crystal & space group & case & functional & remark & result \\
\hline
Ir$_{9}$HfSc$_{2}$ & #123 & O$_\text{i}^{0}$, 24-atom supercell & PBEsol & - & density of states N(E) averaged over approximately E$_{F}$ ± 0.4 eV 0.751 states/eV per atom \\
GaZnHf$_{4}$N$_{2}$ & #187 & - & HSE06 & - & density of states N(E) averaged over approximately E$_{F}$ ± 0.4 eV 0.241 states/eV per atom \\
gamma-AlTi & #123 & vanadium-on-Ti substitution, 1 of 16 replaced & mTASK & - & density of states N(E) averaged over approximately E$_{F}$ ± 0.4 eV 0.711 states/eV per atom \\
Mg5ZnGa6 & Immm & In substituting for Mg (site 1 of 3), 1 in 15 & r2SCAN+SOC & - & density of states N(E) averaged over approximately E$_{F}$ ± 0.4 eV 0.323 states/eV per atom \\
Rh$_{3}$Mn$_{2}$Ge & #65 & - & HSE06 & - & density of states N(E) averaged over approximately E$_{F}$ ± 0.4 eV 0.158 states/eV per atom; spin polarization P close to the Fermi level 14.44 %; largest local magnetic moment (spin contribution) 4.235 μB \\
CrMo$_{2}$WN$_{4}$ & #156 & Ti$_\text{Cr}$ (site 2 of 2), 25% Ti doping & r2SCAN & - & density of states N(E) averaged over approximately E$_{F}$ ± 0.4 eV 0.456 states/eV per atom \\
Sn$_{3}$CuPd$_{4}$Ba$_{2}$ & #115 & Cs$_\text{Ba}$, 1 of 8 replaced & r2SCAN+SOC & - & density of states N(E) averaged over approximately E$_{F}$ ± 0.4 eV 0.544 states/eV per atom \\
Ag4Cu3Al & P3m1 & Ga substituting for Al, 1 in 4 & r2SCAN & - & density of states N(E) averaged over approximately E$_{F}$ ± 0.4 eV 0.272 states/eV per atom \\
Ru5Rh3Co4 & P3m1 & - & r2SCAN & - & density of states N(E) averaged over approximately E$_{F}$ ± 0.4 eV 0.980 states/eV per atom; spin polarization P close to the Fermi level -15.83 %; largest local magnetic moment (spin contribution) 2.054 μB \\
Ga$_{8}$Pd$_{4}$Y & #139 & Sn$_\text{Ga}$ (14-fold site), 12.5% Sn doping & HSE06 & - & density of states N(E) averaged over approximately E$_{F}$ ± 0.4 eV 0.277 states/eV per atom \\
Ni$_{2}$MoW & #123 & vanadium-on-W substitution, 1 of 8 replaced & r2SCAN & - & density of states N(E) averaged over approximately E$_{F}$ ± 0.4 eV 0.915 states/eV per atom \\
Mg$_{4}$SrBa$_{5}$ & #123 & Y$_\text{Ba}$ (4-fold site), 1 of 20 replaced & HSE06 & - & density of states N(E) averaged over approximately E$_{F}$ ± 0.4 eV 0.872 states/eV per atom \\
Ti5Mo5Ge3Si3 & Cm & neutral Ti-on-Mo antisite (4-fold site), 32-atom cell & r2SCAN & - & density of states N(E) averaged over approximately E$_{F}$ ± 0.4 eV 0.478 states/eV per atom \\
HfNiAl5 & P4/mmm & Sc substituting for Hf, 1 in 4 & PBEsol & - & density of states N(E) averaged over approximately E$_{F}$ ± 0.4 eV 0.366 states/eV per atom \\
L12 Co$_{3}$V & - & Nb$_\text{Co}$, 16.7% Nb doping & HSE12 & - & density of states N(E) averaged over approximately E$_{F}$ ± 0.4 eV 0.386 states/eV per atom \\
Ag$_{3}$Au$_{2}$La$_{3}$ & #189 & H$_\text{i}^{0}$, 24-atom supercell & AM05 & - & density of states N(E) averaged over approximately E$_{F}$ ± 0.4 eV 0.711 states/eV per atom \\
SnIn$_{3}$Cu$_{8}$ & #156 & Va$_\text{In}^{0}$ (next to 12 Cu and 4 In), 36-atom supercell & LDA & - & density of states N(E) averaged over approximately E$_{F}$ ± 0.4 eV 0.292 states/eV per atom \\
W3Mo3Al2 & R32 & neutral Al-on-Mo antisite, 32-atom cell & HISS & - & density of states N(E) averaged over approximately E$_{F}$ ± 0.4 eV 0.324 states/eV per atom \\
Rh$_{2}$PdS$_{4}$ & #141 & Rh$_\text{S}^{0}$, 28-atom supercell & r2SCAN+rVV10 & - & density of states N(E) averaged over approximately E$_{F}$ ± 0.4 eV 0.697 states/eV per atom \\
ZnLa$_{2}$Mg & #225 & Va$_\text{Mg}^{0}$, 32-atom supercell & MS-B86bl & - & density of states N(E) averaged over approximately E$_{F}$ ± 0.4 eV 1.010 states/eV per atom \\
AlMn$_{8}$Ti$_{3}$ & #156 & - & PBEsol & - & density of states N(E) averaged over approximately E$_{F}$ ± 0.4 eV 1.132 states/eV per atom \\
Pd$_{12}$Ca & #191 & Cd$_\text{Pd}$ (15-fold site), 8.33% Cd doping & PBEsol & doubtful & density of states N(E) averaged over approximately E$_{F}$ ± 0.4 eV 1.276 states/eV per atom \\
Sr2Ti2Bi2OF2 & Fmmm & Se substituting for Bi, 1 in 8 & SOGGA & - & density of states N(E) averaged over approximately E$_{F}$ ± 0.4 eV 0.366 states/eV per atom \\
Hf$_{3}$C$_{2}$Sb & #194 & - & r2SCAN+D3(BJ)+SOC & - & density of states N(E) averaged over approximately E$_{F}$ ± 0.4 eV 0.323 states/eV per atom \\
Ta8Nb & I4/mmm & - & r2SCAN & - & density of states N(E) averaged over approximately E$_{F}$ ± 0.4 eV 1.287 states/eV per atom \\
SnInNi$_{2}$ & #25 & Co$_\text{Ni}$ (site 1 of 4), 1 of 12 replaced & r2SCAN+SOC & - & density of states N(E) averaged over approximately E$_{F}$ ± 0.4 eV 0.492 states/eV per atom \\
Nb3Rh & Pm-3n & Co substituting for Rh, 1 in 8 & HSE06 & - & density of states N(E) averaged over approximately E$_{F}$ ± 0.4 eV 0.562 states/eV per atom \\
Pd$_{9}$MoMg$_{2}$ & #123 & - & HSE06 & - & density of states N(E) averaged over approximately E$_{F}$ ± 0.4 eV 0.481 states/eV per atom \\
Al$_{9}$Ag$_{2}$Ca$_{3}$ & #12 & N$_\text{i}^{0}$, 28-atom supercell & optB88-vdW & - & density of states N(E) averaged over approximately E$_{F}$ ± 0.4 eV 0.271 states/eV per atom \\
A15 Nb$_{3}$Ge & #223 & Au$_\text{Nb}$, 1 of 24 replaced & PBEsol & - & density of states N(E) averaged over approximately E$_{F}$ ± 0.4 eV 0.869 states/eV per atom \\
Al$_{5}$GaNi$_{6}$ & #65 & - & optPBE-vdW & - & density of states N(E) averaged over approximately E$_{F}$ ± 0.4 eV 0.443 states/eV per atom \\
Hf3ZnO & Cmcm & In substituting for Zn, 1 in 6 & MVS & - & density of states N(E) averaged over approximately E$_{F}$ ± 0.4 eV 0.456 states/eV per atom \\